DFT results

| compound | space group | system | functional | remark | result |
|---|---|---|---|---|---|
| NiSi$_2$ | Fm$\bar{3}$m | under biaxial strain of -1.2% in the (001) plane | MACE-MPA-0 (machine-learned potential) | - | strain energy per atom 2.323 meV per atom; half-trace of the in-plane stress tensor (compression negative) -2.317 GPa |
| epsilon-FeSi | P2$_1$3 | under biaxial strain of +2% in the (111) plane | DFT (PBE) | - | strain energy per atom 12.21 meV per atom; half-trace of the in-plane stress tensor (compression negative) 8.726 GPa |
| VRuO$_4$ | Cmmm | ε = +2.4% along [001], all other strain components zero | CHGNet 0.3.0 (machine-learned potential) | doubtful: it relaxed to a cell whose proportions differ from the given one's by over 8% | strain energy per atom 5.899 meV per atom; uniaxial normal stress (compression negative) 7.207 GPa |
| CSi$_7$ | R3 | uniaxial strain ε = -1.5% along [11$\bar{2}$0] | MACE-MPA-0 (machine-learned potential) | - | strain energy per atom 0.840 meV per atom; uniaxial normal stress (compression negative) -1.129 GPa |
| Si2GeO6 | C222 | +2% biaxial strain in the (010) plane | DFT (LDA) | - | strain energy per atom 5.875 meV per atom; half-trace of the in-plane stress tensor (compression negative) 3.405 GPa |
| KBaZrNbO$_6$ | F$\bar{4}$3m | under biaxial strain of -0.8% in the (001) plane | SevenNet-0 (machine-learned potential) | - | strain energy per atom 2.077 meV per atom; half-trace of the in-plane stress tensor (compression negative) -2.929 GPa |
| Sc2TaVO8 | I-4 | -3% biaxial strain in the (001) plane, other dimensions held | MACE-MPA-0 (machine-learned potential) | - | strain energy per atom 29.83 meV per atom; half-trace of the in-plane stress tensor (compression negative) -15.31 GPa |
| Mn$_2$SiGe | P2$_1$ | +1.12% [100]/[010] shear strain | MACE-MPA-0 (machine-learned potential) | - | strain energy per atom 0.469 meV per atom; shear stress 1.067 GPa |
| PdNiGeSi | Pmn21 | +4.5% biaxial strain in the (001) plane | PET-OMAD-S (machine-learned potential) | - | strain energy per atom 31.62 meV per atom; half-trace of the in-plane stress tensor (compression negative) 7.530 GPa |
| Pb$_2$SSe | Pmm2 | uniaxial strain ε = +0.5% along [010] | DFT (PBE) | - | strain energy per atom 0.227 meV per atom; uniaxial normal stress (compression negative) 0.543 GPa |
| WMo | Cmmm | +2% biaxial strain in the (100) plane | PET-OMat-S (machine-learned potential) | - | strain energy per atom 19.69 meV per atom; half-trace of the in-plane stress tensor (compression negative) 9.578 GPa |
| W$_2$Te$_3$S | - | sheet, +1.5% in-plane biaxial strain | Stillinger-Weber (force field) | - | strain energy per atom 5.141 meV per atom; avg. in-plane σ$_{2D}$ (tension > 0) 1.537 N/m |
| In$_5$PAs$_4$ | I$\bar{4}$ | under biaxial strain of -1% in the (001) plane | SevenNet-0 (machine-learned potential) | - | strain energy per atom 1.154 meV per atom; half-trace of the in-plane stress tensor (compression negative) -0.652 GPa |
| AlBN$_2$ | P3m1 | uniaxial strain ε = +1.2% along [0001] | DFT (PBE) | - | strain energy per atom 2.233 meV per atom; uniaxial normal stress (compression negative) 6.997 GPa |
| GeSi$_5$N$_8$ | Pm | under biaxial strain of -1.6% in the (010) plane | DFT (LDA) | doubtful | strain energy per atom 9.480 meV per atom |
| ScInGa2O6 | R3 | +2.4% biaxial strain in the (0001) plane | DFT (PBE) | - | strain energy per atom 13.53 meV per atom; half-trace of the in-plane stress tensor (compression negative) 8.025 GPa |